DFT results

O vacancy with added NH near the interface of SiO2 on the polar faces of 4H-SiC (model 3), a-SiO2, 0.8 Å from interface 1 with the Si-terminated (0001) face of 4H-SiC; HSE06 (remark: one site in one model; the passivant doesn't stay bonded at the defect; its rebonding leaves an atom further out short of a bond); integrated spin density in charge state -1: 1 Bohr magnetons; Hirshfeld spin moment of the Si atom carrying the most spin, charge state -1: 0.55 Bohr magnetons
Ga at the Si site near the Si3N4-on-Al0.25Ga0.75N polar-face interfaces, interface 1, a-Si3N4 on the metal face of Al0.25Ga0.75N(0001), 4.0 Å into the Si3N4, site coordinated by 4 N; HSE06 (remark: one site in one model); integrated spin density in charge state -1: 0.00 Bohr magnetons; shortest bond distance from the Ga atom, to a neighbouring N, charge state -1: 1.831 Å; IAO-based partial atomic charge on Ga at total charge -1: 0.88 e
one Se guest atom on free-standing monolayer 1H-WS2 with a top-and-bottom pair of V_S (closest possible), at the TS for diffusion through the layer; HSE06-D3(BJ) on r2SCAN+rVV10 geometries (remark: bonds of the sheet break open); M_tot (spin): 2 Bohr magnetons; calculated Γ–Γ electronic gap with 79 membrane atoms per supercell: 1.40 eV
interstitial H atom in the vicinity of the a-Al2O3/a-SiO2 interface, 4.7 Å inside a-SiO2 from interface 1, coordinated by 1 O (q = +1) or 1 Si (q = -1); HSE06 (remark: one site in one model); integrated spin density in charge state -1: 0.00 Bohr magnetons; shortest bond distance from the H atom, to a neighbouring Si, charge state -1: 1.480 Å; IAO-based partial atomic charge on H at total charge -1: -0.22 e
ordinary Si-Si bond with an additional hydrogen atom close to the interface between SiO2 and Si0.75Ge0.25(001) coherently strained to Si, distance from interface 1 into the Si0.75Ge0.25: 1.5 Å; HSE06 (remark: one site in one model; the passivant doesn't stay bonded at the defect; the defect moves or rebonds away from this site); integrated spin density in charge state +1: 0.00 Bohr magnetons; shortest bond distance from the H atom, to a neighbouring Ge, charge state +1: 1.610 Å; IAO-based partial atomic charge on H at total charge +1: -0.09 e
H interstitial near the interfaces of a Hf0.5Zr0.5O2/SiO2/Si(001) gate stack, interface 2, first SiO2/Hf0.5Zr0.5O2 contact, site 0.7 Å inside a-SiO2, coordinated by 1 O at q = +1, by 1 Hf at q = -1; HSE06 (remark: one site in one model; the H stays a proton, with its electrons on the stack's own atoms); integrated spin density in charge state 0: 1 Bohr magnetons; shortest bond distance from the H atom, to a neighbouring O, charge state 0: 0.995 Å; IAO-based partial atomic charge on H at total charge 0: 0.34 e; Hirshfeld spin moment of the Si atom carrying the most spin, charge state 0: 0.47 Bohr magnetons
interstitial H in the near-interface region of the Al2O3/In0.5Ga0.5As(110) system, 0.1 Å into the In0.5Ga0.5As from interface 2, the lower (110) face of In0.5Ga0.5As against Al2O3, bonded to 1 As at charge +1, bonded to 1 Ga at charge -1; HSE06 (remark: one site in one model; its depth differs with its charge); integrated spin density in charge state +1: 0.00 Bohr magnetons; shortest bond distance from the H atom, to a neighbouring As, charge state +1: 1.542 Å; IAO-based partial atomic charge on H at total charge +1: -0.01 e
substitutional gallium (Ga_Hf) near the interface in an amorphous HfO2-on-InGa3Zn2O8 stack, both layers amorphous, 1.9 Å deep in the a-HfO2 layer measured from interface 1, bonded to 6 O; HSE06 (remark: one site in one model); integrated spin density in charge state +1: 0.00 Bohr magnetons; shortest bond distance from the Ga atom, to a neighbouring O, charge state +1: 1.862 Å; IAO-based partial atomic charge on Ga at total charge +1: 1.05 e